Calculated properties

With r2SCAN+rVV10 with HSE06 band edges, we obtain for Ag vacancy in Ag2CdSiTe4 (space group I-42m) (in the growth that favours it most) a formation energy with Fermi level at valence band top (charge 0) of 0.44 eV and a formation energy with Fermi level at valence band top (charge -1) of 0.48 eV. Calculations on the nitrogen–vacancy complex (N_O–V_O) in monoclinic Ga2O3 with DFT (r2SCAN) yield a binding energy (positive if they attract) (N_O(+1) + v_O(+2) → N_O–v_O(+3)) of -0.44 eV, a binding energy (positive if they attract) (N_O(0) + v_O(+2) → N_O–v_O(+2)) of 0.12 eV, a binding energy (positive if they attract) (N_O(-1) + v_O(+2) → N_O–v_O(+1)) of 1.17 eV and a binding energy (positive if they attract) (N_O(-1) + v_O(0) → N_O–v_O(-1)) of 0.27 eV.